First-principles data

K4NaAlO4 (I-4)
functional: GGA-PBE
mass per unit volume: 2.43 g cm⁻³
energy above the convex hull of competing phases: 48 meV atom⁻¹
cohesive energy: 3.70 eV per atom